Simulation summary

r²SCAN+rVV10 gives an α-In$_2$Se$_3$-type monolayer of Ga$_2$Se$_2$Te (Se-Ga-Te-Ga-Se from the bottom) (lowest of a structure search in a 1×2 supercell, clamped to the polar lattice, symmetry P21) (remark: not checked against measurements; rough, as the gap is nearly or fully closed; the polar form is unstable; only roughly relaxed, and may have returned to the polar or another known form) a magnitude of the electrostatic potential drop across it of 0.00 V and a vertical centre-to-centre distance between the highest and lowest atoms of 9.09 angstrom.